crystal & symmetry & theory & result \\
\hline
RbLiHgF4 & P21/m & HSE06 hybrid DFT & theoretical smallest direct band-gap energy E$_{g}$,dir 4.51 eV; theoretical E$_{gap}$ with SO coupling 4.37 eV; theoretical E$_{g}$^dir (with SOC) 4.37 eV \\
N$_{6}$Pa$_{2}$Pu$_{3}$Zr & #12 & r2SCAN meta-GGA & ⟨q$_{Bader}$⟩(Pa) 2.19 e; ⟨q$_{Bader}$⟩(Pu) 1.41 e; ⟨q$_{Bader}$⟩(Zr) 2.06 e; ⟨q$_{Bader}$⟩(N) -1.78 e \\
C$_{12}$H$_{12}$O$_{6}$P$_{2}$Pb & #15 & r2SCAN+rVV10 shifted to the HSE06 gap & direct-transition absorption onset at α = 1 × 10⁴ cm⁻¹ 5.37 eV; theoretical blueshift of the absorption onset from the bandgap 0.02 eV; direct-transition absorption onset at α = 10 × 10⁴ cm⁻¹ 5.39 eV; direct absorption coefficient at 589 nm 0.00 per μm; theoretical maximum power conversion efficiency of a 0.5 μm thick solar cell from direct absorption 0.0 % \\
Ge$_{4}$Ir$_{3}$Mg$_{2}$Pt & #115 & r2SCAN meta-GGA & Re(ε) at 633 nm -0.25; imaginary part of the dielectric constant at a wavelength of 633 nm 20 \\